Computed values

1. K3BiO4 (space group Pmn21): DFT (PBE) magnetic moment 0.00 μB per atom
2. tetragonal Os2Ta3Y (space group P4/mmm): r2SCAN meta-GGA density 15.67 g/cm³, energy above competing phases 80 meV/atom, cohesive energy 7.65 eV/atom, states at Fermi level 0.48 per eV per atom
3. cubic SnCaSr (space group F-43m), temperature: 300, doping: 20: r2SCAN's bands with HSE06's correction to the gap (with spin-orbit coupling) calculated band gap with spin-orbit coupling, negative for an overlap 0.97 eV
4. tetragonal cobalt(IV) fluoride (space group I4_1/a): r2SCAN+U density 3.61 g/cm³